With HSE06 on r²SCAN+rVV10 geometries, we obtain for BP atop S-W-Se (bottom to top) WSSe, AbA Ca stacking (anion positions in capital letters, lowest plane first, strained to remove the lattice mismatch) (remark: not checked against measurements) a VBM energy at K with the top-side vacuum level set to zero of -5.269 eV, a layer 1 character of the valence-band maximum (bottom layer = 1) of 81 %, a layer 2 character of the valence-band maximum (bottom layer = 1) of 19 %, a CBM energy at the K point referenced to the top-surface vacuum level of -4.105 eV, a proportion of the conduction-band-edge state localised in layer 1 from the bottom of 4 % and a proportion of the conduction-band-edge state localised in layer 2 from the bottom of 96 %.
With HSE06 band edges on the r²SCAN+rVV10 line-up, we obtain for a shorted capacitor of tetragonal (P4mm) BaTiO3 (001) between Ru(0001) electrodes (11 cation planes thick, ending in TiO2, hcp Ru strained to fit the film, abrupt single-domain model) (remark: this method missed its lab check; carriers spilled into the film in r2SCAN+rVV10, so barriers and fields reflect a pinned band edge, not the interface) an electron Schottky barrier height with polarization pointing away from the interface of 0.43 eV, an electron Schottky barrier height with polarization pointing toward the interface of 0.11 eV, a hole injection barrier at the electrode from which the polarization points away of 2.87 eV and a Φp (P pointing toward the interface) of 3.19 eV.
Calculations on the ligand transfer O* + COF2 → O-COF* + F*, which hands F to a top Mg atom (originally bonded to 5 O) on clean (100) surface of MgO (1.41 nm^2 surface supercell) with r²SCAN+rVV10 (remark: the saddle may be that of another motion) yield a F-Mg separation at the saddle point (bond formed in the reaction) of 2.30 Å, a C-O separation at the saddle point (bond formed in the reaction) of 1.30 Å, a r(C-F) at the TS, bond broken of 3.30 Å and a ν_imag of the transition state (lower bound) of 103 cm^-1.
Calculations on the transition state in the aqueous oxidation of the Si-H bond of SiH2(SiH3)-H (a cluster model of silicon) by peracetic acid with HF (3 further explicit waters, etchant at 1 mol/L, its parts already together, one-step oxidation; at this point: Si-O forms, H-O forms, Si-H breaks, O-O breaks and H transfer) with ωB97M-V/SMD//B3LYP-D4 yield a Si(central)–H(leaving) Wiberg index of 0.67, an IAO charge on the central Si atom of 0.61 e, an IAO-derived partial atomic charge on the H being displaced of -0.12 e and a forming-bond Si–O Wiberg index of 0.43.
With r²SCAN on r²SCAN+rVV10 geometries, we obtain for a C atom (in C4CrO4; bonded to O and Cr) of reacted Cr(CO)6 (split into C4CrO4 (on Rh) and 2 × CO (on Rh)) on bare Rh(111) slab (θ = 1.01 nm⁻²) (remark: other products may be lower) a Bader charge on C in the ground state of 0.94 e, a net Bader charge of the core-ionized carbon atom, core-hole charge included of 0.31 e and a ΔN_Bader of the adsorbate (core-hole state minus ground state, overestimates charge transfer) of 0.98.
With HSE06 at r²SCAN's lattice, we obtain for the hydrogen-fluorine pair (H_i–F_i) in calcium difluoride (CaF2) in Fm-3m, cubic (charge 0, C3v symmetry, local vibrational mode: the 2nd highest of 4, a bend or wag of H across its bond to F, 2-fold degenerate) an ω_harm of 1193 cm^-1.
Calculations on an O atom (bonded to 1 In, 2 Ga and 1 Zn; 3.23 Å from the defect) at an O vacancy holding one H (charge -1; as H on metal; the missing O was bonded to 2 Ga and 2 Zn; nearest metals Ga at 1.6 Å, Zn at 1.7 Å, Zn at 2.0 Å, Ga at 2.5 Å and Zn at 3.4 Å) in amorphous InGaZnO4 quenched at 3 K/ps with LAK on r²SCAN geometries (remark: such values missed their lab check; a learned potential made the glass; it may ionize in a larger cell; metals trap two of the electrons, and in HSE06 such forms are almost never as stable as charge +1) yield a ¹⁷O C_Q of -3.10 MHz.
Calculations on layer-ordered lanthanum-substituted HfO2 in the polar oIII phase (Pca2_1, 12.5 cat.% dopant filling consecutive cation planes in turn normal to a, compensated by V_O on 3.12% of the O sublattice) (σ = 0, Hf28La4O62 supercell) with r²SCAN yield an average clamped static dielectric constant of 24.1, a static dielectric tensor component ε11 at fixed strain, with 1 along the long axis a of 20.9, a strain-clamped static dielectric constant εbb of 26.0 and a static dielectric constant parallel to the polarization axis c at constant strain of 25.4.
With r²SCAN, we obtain for O_i near the a-La2O3/a-SiO2 interface (2.7 Å into the amorphous La2O3 from interface 1, bonded to 2 La + 1 O at charge 0, bonded to 3 La + 1 Si at charge -2, Fermi level at the VBM of amorphous La2O3, against O2 molecules) (remark: one site in one model; includes a wider rearrangement of the stack; the defect moves or rebonds away from this site; not converged with the cell's size; not checked against measurements) a defect formation energy in charge state -2 of 1.33 eV.
Calculations on V_O near the Al2O3/4H-SiC(0001) interface (d = 0.8 Å into a-Al2O3 from interface 1, 4H-SiC(0001) Si face / a-Al2O3) with HISS (remark: one site in one model; includes a wider rearrangement of the stack; a lower structure may be missing; the same calculation in HSE06 missed its lab check) yield a thermodynamic charge-state transition energy (+2/0) measured from the valence band top of 4H-SiC of 1.49 eV.
With LAK on r²SCAN geometries, we obtain for an In atom (bonded to 5 O; to 6 O without the defect; 3.88 Å from the defect) at an O vacancy (charge +2; the missing O was bonded to 1 In and 2 Ga; nearest metals Ga at 1.7 Å, Ga at 2.2 Å, In at 2.3 Å, Zn at 3.1 Å and In at 3.3 Å) in amorphous 2:1:1 indium-gallium-zinc oxide (remark: such values missed their lab check, which had only other elements; a learned potential made the glass; includes a lasting rearrangement of the glass; the sign means little, as η is near 1) an indium-115 quadrupolar coupling C_Q of 278 MHz.
Calculations on the attack of the HO2⁻ anion on the Si-N bond of the silicon nitride model cluster Si(NHSiH3)2(NH2)-NHSiH3 in aqueous solution, cleaving it with the O-O bond of the anion preserved (associative pathway, 3 additional explicit waters, etchant concentration 1 mol/L) with ωB97M-V/SMD//B3LYP-D4 (remark: this method missed its lab check) yield a reactant-complex free energy at 25 °C, referenced to the free reactants of 5.1 kJ mol⁻¹, a G(TS1) − G(separated reactants) for Si–O formation at 25 °C of 38.3 kJ mol⁻¹, a relative Gibbs energy of intermediate 1 (adduct, 25 °C, separated reactants = 0) of 22.9 kJ mol⁻¹, a Gibbs free energy of the second transition state (H transfer) relative to the separated reactants at 25 °C of 53.3 kJ mol⁻¹, a Gibbs free energy of the second intermediate (adduct) relative to the separated reactants at 25 °C of 47.9 kJ mol⁻¹ and a ΔG(TS3, Si–N cleavage) vs. separated reactants at 25 °C of 52.0 kJ mol⁻¹.
Calculations on one S atom on free-standing monolayer 1H-WSe2 with one Se vacancy in the upper face with transition-state theory on HSE06-D3(BJ) on r²SCAN+rVV10 geometries (remark: not checked against measurements; bonds of the sheet break open; the atom probably desorbs more easily than it passes; rough, by a factor of ten or more; no tunnelling) yield a log10 of the barrier-crossing rate through the sheet in s⁻¹, guest landed from above, 25 °C of -114.5 and a log10 of the barrier-crossing rate through the sheet in s⁻¹, guest landed from above, 400 °C of -43.4.
With r²SCAN, we obtain for a Zn atom (bonded to 5 O; 3.55 Å from the defect) at an O vacancy holding one H (charge +1; as H on metal; the missing O was bonded to 2 In and 2 Zn; nearest metals Zn at 1.9 Å, In at 2.1 Å, In at 2.2 Å, Zn at 2.7 Å and Zn at 3.4 Å) in amorphous In-Zn oxide (In:Zn = 1:2) (remark: not checked against measurements; a learned potential made the glass; includes a lasting rearrangement of the glass; without the cell's charged background, about 0.2 eV higher per unit of positive charge; with the core hole its sign may differ) a Zn 1s BE shift (initial state only) vs. mean Zn BE of the defect-free film of -0.21 eV and a defect-induced initial-state shift in the Zn 1s binding energy of the same atom of 0.03 eV.
Calculations on a Ga atom (neighbours O at 1.83, 1.85, 1.87 and 1.90 Å; nearest metal In at 3.11 Å; 2.25 Å from the defect) at interstitial H (charge +1; as a hydroxyl; nearest metals Ga at 2.2 Å, Ga at 2.4 Å, Zn at 2.5 Å, In at 3.0 Å and In at 3.0 Å) in amorphous 3:2:1 indium-gallium-zinc oxide with LAK on r²SCAN geometries (remark: such values missed their lab check; a learned potential made the glass) yield a quadrupole interaction constant C_Q of the ⁷¹Ga nucleus of -23.5 MHz and an EFG asymmetry parameter η of 0.27.
With r²SCAN+rVV10 with PBEsol's Born charges and ε∞, we obtain for Sr-substituted rutile TiO2 (12-f.u. supercell, 1 Sr_Ti, 1 oxygen vacancy) (lowest-energy arrangement identified, unstressed, P1, a ≤ b in the ideal rutile setting, single-domain constant-strain response at 0 K) (remark: this method missed its lab check; the rutile cell is probably only metastable; the rutile cell is partly reconstructed; the rutile cell can't hold a distortion that may lower it; the cell is polar, so this may be a frozen ferroelectric's response; undoped rutile TiO2 comes out much too soft) a minimum principal static relative permittivity of 55.5, an intermediate principal component of the diagonalized static dielectric tensor of 60.6 and a largest principal zero-frequency dielectric constant of 68.7.
Calculations on the carbon-carbon pair (C_P–C_P) in indium monophosphide (InP) (charge +2, Cs symmetry, atom: the other of the defect's two C, with 1 C and 1 In as neighbours) with r²SCAN yield a single-atom spring constant k_max along the stiffest direction with all other atoms clamped of 79.5 eV/Å², an intermediate principal value of the onsite force-constant tensor Φii (all other atoms clamped) of 2.36 eV/Å² and a self-force constant along the softest principal axis with the rest of the lattice frozen of 1.70 eV/Å².
Calculations on the reaction W(CO)5* → W(CO)4* + CO* (further dissociation; following W(CO)6 → W(CO)5* + CO*; the grafted W is bonded to three Co of the surface) on clean (0001) surface of Co (periodic surface cell, 0.84 nm²) with RPBE//r²SCAN+rVV10 (remark: not checked against measurements; the saddle may be that of another motion) yield an activation energy from the start of the reaction path of 0.26 eV and an Ea,rev of -0.01 eV.
Calculations on the third transition state in the aqueous cleavage of the Si-O bond of Si-OH at a corner of the cage Si4O6, whose other corners bear H (a cluster model of SiO2) by acid hydrolysis with H3O⁺ (3 further explicit waters, etchant at 1 mol/L, associative path; at this point: H transfer) with ωB97M-V/SMD//B3LYP-D4 yield a Si(central)–O(leaving) Wiberg index of 0.54, an IAO charge on the central Si atom of 1.89 e and an IAO-derived partial atomic charge on the O being displaced of -0.69 e.
Calculations on an added F atom (bonded to 5 Ti at 2.18 to 2.37 Å; 2.3 Å into the electrode from the electrode's outer plane) at interstitial F (2.3 Å into the electrode from the electrode's outer plane) in a stack of TiN(001)–monoclinic HfO2(010)–TiN(001) sandwich structure with PBEsol ΔSCF on r²SCAN geometries (remark: atoms' shifts narrowly missed their lab check; one small model of the interface; the stack has a lower, rebuilt form; includes a wider rearrangement of the stack; atoms move off their sites) yield a F 1s CEBE (zero at EF, scale calibrated to one measured line) of 686.30 eV.
With RPBE ΔSCF on r²SCAN+rVV10 geometries, we obtain for a Cl atom (bonded to 2 Al) of intact adsorbed Al2Cl6 on bare Cu(111) (coverage 1.14 per nm²) (remark: not checked against measurements; partly dissociated, with a bond stretched by over 18%; at best metastable, as a reacted form is lower) a Cl 2p3/2 BE shift from Cl with 2 bonded Al neighbors in Al2Cl6 vapor (WF of the adsorbate-free surface added) of -2.72 eV.
Calculations on the carbon-arsenic pair (C_Ge–As_Ge) in germanium (Ge) (total magnetic moment 1 μB for q = 0 and 0 μB for q = -1) with r²SCAN (remark: the pair isn't bound at some charges; from an extrapolated curve; such barriers missed their lab check, and real ones can be far lower) yield a classical hole capture barrier at charge -1 from the configuration coordinate diagram of 0.23 eV.
Calculations on Si adatom on freestanding monolayer 1T-PtSe2 with dielectric-dependent range-separated hybrid r²SCAN (remark: the same atoms are lower as another defect; such values missed their lab check) yield a charge-state transition level (2+/+) referenced to the VBM of -0.14 eV, a charge-state transition level (2+/+) under the CBM of 2.61 eV, an absolute (+2/+1) transition level (vacuum level = 0) of -6.58 eV, a charge-state transition level (+/0) referenced to the VBM of 0.28 eV, a donor ionization energy (+/0) of 2.19 eV and an absolute (+1/0) transition level (vacuum level = 0) of -6.16 eV.
Calculations on an adsorbed Ir monomer at a type-B step (triangular microfacet) on Hf(0001) with transition-state theory on PBEsol (remark: the same calculation in r2SCAN+rVV10 missed its lab check on barriers; the adatom is metastable, as it's lower once it enters or rearranges the surface) yield a hop frequency per pathway on the terrace at 25 °C of 4.1e+06 s⁻¹, a hop frequency per pathway on the terrace at 100 °C of 6e+07 s⁻¹, a hop frequency per pathway on the terrace at 250 °C of 1.3e+09 s⁻¹ and a hop frequency per pathway on the terrace at 400 °C of 6.9e+09 s⁻¹.
With r²SCAN with semicore states, we obtain for a Ga atom (bonded to 5 O at 1.86 to 2.16 Å) in amorphous In-Ga oxide (In:Ga = 1:2) (defect-free, quenched sample 3) (remark: such values missed their lab check; a learned potential made the glass) a quadrupole interaction constant C_Q of the ⁷¹Ga nucleus of 14.3 MHz.
Calculations on the reaction SiCl4(g) → SiCl3* + Cl* (dissociative adsorption; SiCl3 goes to the Si rest atom and Cl to the Si adatom) at an adatom and the nearest rest atom (bare Si and bare Si) on clean Si(111)-2×2 adatom model (slab area 1.54 nm² per cell) with r²SCAN+rVV10 (remark: this method missed its lab check on barriers; the saddle may be that of another motion) yield an activation energy from the adsorbed state of 0.35 eV, an E(TS) − E(separated reactants) of -0.15 eV, an Ea,rev of 2.22 eV and an overall energy barrier (largest rise from any state to a subsequent one) of 0.35 eV.
With r²SCAN, we obtain for diffusion of the pair of substitutional As and a vacancy on Si sites along the (131) twin boundary in C54 TiSi2 (cell setting with a < b < c) (remark: not checked against measurements) an Em along [10-1] of 1.69 eV, a migration barrier in the plane, perpendicular to [10-1] of 1.83 eV, a migration barrier along the easiest direction, referenced to bulk of 0.99 eV and a migration barrier in the easiest direction minus the bulk's, plus the segregation energy of -0.31 eV.
With r²SCAN ΔSCF, we obtain for a Zn atom (neighbours O at 1.97, 2.07, 2.08 and 2.22 Å; H at 1.65 Å; nearest metal Zn at 2.97 Å; 1.65 Å from the defect) at interstitial H (charge -1; as H on metal; nearest metals Zn at 1.7 Å, Zn at 1.8 Å, Ga at 3.0 Å, Ga at 3.1 Å and Ga at 3.1 Å) in a-Ga-Zn-O (cation ratio Ga:Zn = 1:1) (remark: not checked against measurements; a learned potential made the glass; usually not the lowest form at this charge; without the cell's charged background, about 0.2 eV higher per unit of positive charge) a zinc 2p core-level binding energy minus its mean value in the film without defects of -0.55 eV.
Calculations on gaseous CuBr2 (name: copper dibromide) with G0W0@ωB97X-D3(BJ)//ωB97X-D3(BJ) (remark: not checked against measurements) yield an EB of occupied level 1 (numbered from the HOMO, degenerate levels grouped) of 10.4 eV, an EB of occupied level 2 (numbered from the HOMO, degenerate levels grouped) of 10.6 eV, an EB of occupied level 3 (numbered from the HOMO, degenerate levels grouped) of 11.0 eV, an EB of occupied level 4 (numbered from the HOMO, degenerate levels grouped) of 11.3 eV, an EB of occupied level 5 (numbered from the HOMO, degenerate levels grouped) of 11.5 eV and an EB of occupied level 6 (numbered from the HOMO, degenerate levels grouped) of 11.6 eV.
With r²SCAN, we obtain for an O atom (bonded to 2 In and 1 Ga; 2.79 Å from the defect) at interstitial H (charge -1; as H on metal; nearest metals In at 1.7 Å, In at 2.0 Å, In at 3.1 Å, In at 3.5 Å and Ga at 3.7 Å) in amorphous 10:1:1 indium-gallium-zinc oxide (remark: such values missed their lab check; a learned potential made the glass; usually not the lowest form at this charge) a ¹⁷O C_Q of 5.28 MHz and an EFG asymmetry parameter η of 0.87.
With GGA-PBEsol, we obtain for the band of the antisymmetric C-H stretch of CH3 bonded to O (the higher in wavenumber of 2 such; 3 modes per cell) at the reacting site after the step O-H* + O-Hf(OMe)3* → (O)2Hf(OMe)2* + MeOH (earlier: Hf(OMe)4 monomer binds at O-H and loses OMe as MeOH) on amorphous SiO2 with 4.1 OH per nm² (1.5 nm² cell) (remark: one small patch, and a learned potential made the glass; the product may have lower forms) an average interatomic distance in the bonds that stretch of 1.106 Å.
Calculations on an excess Ru atom in non-crystalline GeO2 (total charge 0, sample mean over the set of cells) with r²SCAN (remark: a learned potential made the glass; an electronic state is unsure) yield a Bader charge of Ru at the transition state of migration of 0.48 e, a saddle-point net spin moment for migration of 2 Bohr magnetons, a nearest-neighbor distance of Ru at the transition state of migration of 2.29 Å and a strain energy of the glass at the transition state of migration of 1.48 eV.